Computed values

decomposition of surface-bound C2H4 to surface-bound CH2CH and hydrogen adatom on Pt(111) / harmonic transition-state theory on rev-vdW-DF2 (remark: this method missed its lab check on barriers) / log10 of the forward rate constant in s⁻¹ at 200 °C 6.5 / log10 of the forward rate constant in s⁻¹ at 300 °C 7.6 / log10 of the forward rate constant in s⁻¹ at 400 °C 8.4 / log10 of the reverse rate constant in s⁻¹ at 300 °C, per site at unit coverages 6.9 / log10 of the reaction probability per gas-surface collision at 300 °C 0.0
IrH(CO)3(a) → IrH(CO)2(a) + CO(a) on the iridium (111) surface / harmonic transition-state theory on RPBE//rev-vdW-DF2 / log10 of the forward rate constant in s⁻¹ at 200 °C 12.8 / log10 of the forward rate constant in s⁻¹ at 300 °C 12.8 / log10 of the forward rate constant in s⁻¹ at 400 °C 12.8 / log10 of the reverse rate constant in s⁻¹ at 300 °C, per site at unit coverages 7.4
the reaction AlH2(N(CH3)3)* → AlH(N(CH3)3)* + H* on Al/Rh-terminated RhAl(110) / harmonic transition-state theory on r2SCAN+rVV10//rev-vdW-DF2 (remark: the same calculation in rev-vdW-DF2 missed its lab check on barriers) / log10 of the forward rate constant in s⁻¹ at 200 °C 12.6 / log10 of the forward rate constant in s⁻¹ at 300 °C 12.7 / log10 of the forward rate constant in s⁻¹ at 400 °C 12.8 / log10 of the reverse rate constant in s⁻¹ at 300 °C, per site at unit coverages 10.4
surface reaction SiH3CH2CHCH2_ads → SiH2CH2CHCH2_ads + H_ads on NiSi(111), Ni/Si termination / harmonic transition-state theory on rev-vdW-DF2 (remark: this method missed its lab check on barriers) / log10 of the forward rate constant in s⁻¹ at 200 °C 9.8 / log10 of the forward rate constant in s⁻¹ at 300 °C 10.1 / log10 of the forward rate constant in s⁻¹ at 400 °C 10.3 / log10 of the reverse rate constant in s⁻¹ at 300 °C, per site at unit coverages 2.4 / log10 of the reaction probability per gas-surface collision at 300 °C 0.0
surface reaction CH3C(O)NC(ads) + O(ads) → CH2C(O)NC(ads) + OH(ads) on Ru(10-15) / harmonic transition-state theory on optB88-vdW//rev-vdW-DF2 (remark: the same calculation in rev-vdW-DF2 missed its lab check on barriers; the barrier may be too low, as DFT didn't follow the whole path) / log10(kf/s⁻¹) at 200 °C, per site at unit coverages -2.2 / log10(kf/s⁻¹) at 300 °C, per site at unit coverages 0.3 / log10(kf/s⁻¹) at 400 °C, per site at unit coverages 2.1 / log10 of the reverse rate constant in s⁻¹ at 300 °C, per site at unit coverages 2.3
CCNH2* dissociation into CNH2* and C* on Co(0001) / harmonic transition-state theory on RPBE//rev-vdW-DF2 / log10 of the forward rate constant in s⁻¹ at 200 °C 1.5 / log10 of the forward rate constant in s⁻¹ at 300 °C 3.5 / log10 of the forward rate constant in s⁻¹ at 400 °C 4.8 / log10 of the reverse rate constant in s⁻¹ at 300 °C, per site at unit coverages 5.7
Ta(NH)Br4* → TaBr4* + NH* on TaN(10-11) (ε phase, N-term.) / harmonic transition-state theory on RPBE//rev-vdW-DF2 (remark: the barrier may be too low, as DFT didn't follow the whole path) / log10 of the forward rate constant in s⁻¹ at 200 °C 3.2 / log10 of the forward rate constant in s⁻¹ at 300 °C 4.8 / log10 of the forward rate constant in s⁻¹ at 400 °C 5.9 / log10 of the reverse rate constant in s⁻¹ at 300 °C, per site at unit coverages -0.2
the reaction SiHCl3* → SiCl3* + H* on Mo(321) / harmonic transition-state theory on r2SCAN+rVV10//rev-vdW-DF2 (remark: the same calculation in rev-vdW-DF2 missed its lab check on barriers; the path may rise further; it probably has a faster way to split; only an estimate, as no saddle converged; further bonds break past the saddle) / log10 of the forward rate constant in s⁻¹ at 200 °C 10.6 / log10 of the forward rate constant in s⁻¹ at 300 °C 10.8 / log10 of the forward rate constant in s⁻¹ at 400 °C 11.0 / log10 of the reverse rate constant in s⁻¹ at 300 °C, per site at unit coverages -0.3 / log10 of the reaction probability per gas-surface collision at 300 °C 0.0